Simulation summary

HSE run on Ni4ZnAl (C2/m) finished: average DOS within approximately ±0.4 eV of the Fermi level = 0.461 states/eV per atom
r²SCAN run on Ba4 In1 O1 (I4₁/a, no. 88), (001) slab, 9.0 Å slab finished: work function = 2.0 eV
PBEsol+DMFT run on Cl6 K1 Mn1 Sb1 (P312, no. 149), neutral potassium interstitial, supercell of 27 atoms finished: maximum dynamically screened moment of a d shell in the paramagnetic state = 4.867 μ_B, largest equal-time local magnetic moment of any d shell = 4.880 μ_B
GGA-PBEsol run on C2 Cs1 N5 (C2/c, no. 15), (001) slab, 12.0 Å slab finished: ionization potential (IP) = 6.5 eV